With r2SCAN, we obtain for ZrMnCuSi2 [I-4m2] a mean Bader basin volume (Zr) of 14.4 Å³, a mean Bader basin volume (Mn) of 12.2 Å³, a mean Bader basin volume (Cu) of 12.9 Å³ and a mean Bader basin volume (Si) of 16.8 Å³.